Ti<sub>2</sub>Ni in I4/mmm, #139 was studied in DFT-r2SCAN, where its width of the middle 80% of the filled Ni d states equals 2.19 eV.
Co<sub>3</sub>Fe<sub>6</sub>Ga<sub>3</sub>O<sub>16</sub> in Pm, #6 was studied in r2SCAN+U, where its density equals 5.46 g/cm³ and its energy above competing phases equals 28 meV/atom.
SbSO<sub>2</sub>F<sub>5</sub> in Cc, #9 was studied in r2SCAN+D4, where its formation energy equals -1.97 eV/atom.
Within DFT-r2SCAN, Ca2Lu3Bi3 in P63/mcm is found to have a formation energy of -0.72 eV/atom.